Simulation summary

r²SCAN+rVV10 gives ordered HgAs0.75P1.25 (space group P1, No. 1) a volumetric mass density of 6.77 g/cc, an energy above the lowest-energy combination of other phases of 35 meV atom⁻¹ and an E_coh per atom of 2.46 eV atom⁻¹.
rev-vdW-DF2 gives AsCl5 (space group Pmmn, No. 59) a volumetric mass density of 2.50 g/cc and an energy above the lowest-energy combination of other phases of 57 meV atom⁻¹.
r2SCAN meta-GGA gives Li2Pd4As (space group P4/mmm) a volumetric mass density of 8.47 g/cc, an energy above the lowest-energy combination of other phases of 123 meV atom⁻¹, an E_coh per atom of 3.61 eV atom⁻¹ and a N(EF) of 0.40 per eV per atom.
r2SCAN meta-GGA predicts that KInSe2 (space group Pbca) has a volumetric mass density of 3.96 g/cc, an energy above the lowest-energy combination of other phases of 32 meV atom⁻¹ and an E_coh per atom of 3.16 eV atom⁻¹.
r2SCAN meta-GGA gives SnInCu2Sr (space group P4/nmm, No. 129) a volumetric mass density of 6.72 g/cc, an energy above the lowest-energy combination of other phases of 125 meV atom⁻¹, an E_coh per atom of 3.30 eV atom⁻¹ and a N(EF) of 0.43 per eV per atom.
r²SCAN+U gives Zn3MoO4 (space group P-4m2) a volumetric mass density of 5.93 g/cc and an energy above the lowest-energy combination of other phases of 77 meV atom⁻¹.
r2SCAN meta-GGA predicts that luzonite Ga3AlAs4 (space group P-43m) has a volumetric mass density of 4.89 g/cc and an energy above the lowest-energy combination of other phases of 2 meV atom⁻¹.
r²SCAN+rVV10 predicts that Ru2FeTi3P3 (space group Amm2, No. 38) has a volumetric mass density of 6.91 g/cc, an E_coh per atom of 5.92 eV atom⁻¹ and a N(EF) of 0.598 per eV per atom.
r²SCAN+rVV10 predicts that Mg2As2Te2S3 (space group P-3m1, No. 164) has a volumetric mass density of 4.56 g/cc, an energy above the lowest-energy combination of other phases of 63 meV atom⁻¹ and an E_coh per atom of 3.40 eV atom⁻¹.
r2SCAN meta-GGA predicts that InYO2F2 (space group P21, No. 4) has a volumetric mass density of 5.41 g/cc, an energy above the lowest-energy combination of other phases of 107 meV atom⁻¹ and an E_coh per atom of 5.54 eV atom⁻¹.
DFT-LDA predicts that IrTe2 (space group P2/m) has a volumetric mass density of 10.64 g/cc, an energy above the lowest-energy combination of other phases of 13 meV atom⁻¹ and a N(EF) of 0.40 per eV per atom. In the lab, IrTe2 (P-3m1) shows a density of 10.3 g/cm³ (X-ray density).
r2SCAN meta-GGA predicts that fcc Zr (no spin) has a volumetric mass density of 6.49 g/cc, an E_coh per atom of 5.61 eV atom⁻¹ and a N(EF) of 1.431 per eV per atom. Measurements on Zr (hexagonal, P63/mmc) find a density of 6.49 g/cm³. Measurements on Zr (α, P63/mmc) find a cohesive energy of 141.6 kcal/mol (standard sublimation enthalpy).
optB86b-vdW predicts that BiAuKBr (space group C2/m, No. 12) has a volumetric mass density of 6.78 g/cc and a N(EF) of 0.164 per eV per atom.
r2SCAN meta-GGA predicts that PoO2 (space group P42/mmc, No. 131) has a volumetric mass density of 8.50 g/cc, an energy above the lowest-energy combination of other phases of 422 meV atom⁻¹, an E_coh per atom of 3.25 eV atom⁻¹ and a N(EF) of 0.15 per eV per atom. Experiment gives PoO2 (cubic, Fm-3m) a density of 8.9 g/cm³ (298 K).
r2SCAN meta-GGA gives Ir2VTaGe2 (space group I-42d, No. 122) a volumetric mass density of 12.35 g/cc, an energy above the lowest-energy combination of other phases of 10 meV atom⁻¹ and an E_coh per atom of 6.39 eV atom⁻¹.
r2SCAN meta-GGA gives antiperovskite HgMn3N (space group Pm-3m, No. 221) a volumetric mass density of 9.14 g/cc, an E_coh per atom of 3.32 eV atom⁻¹ and a N(EF) of 0.521 per eV per atom.